First-principles data

| formula | case | method | remark | reaction energy of passivation with H2 as the atomic reservoir, E_F at midgap of amorphous InGaZnO4 (negative if exothermic) [eV] |
|---|---|---|---|---|
| tungsten substituting for gallium together with added hydrogen near the amorphous SiO2/amorphous InGaZnO4 interface | 6.1 Å deep in a-InGaZnO4, measured from interface 1 | DFT (r2SCAN) | one site in one model; includes a wider rearrangement of the stack; an unsure charge correction; the passivant doesn't stay bonded at the defect; not checked against measurements | -1.21 |
| tungsten substituting for gallium together with added hydrogen near the amorphous Al2O3/amorphous InGaZnO4 interface | 2.4 Å deep in a-InGaZnO4, measured from interface 1 | hybrid DFT (HSE06) | one site in one model; not checked against measurements | -1.93 |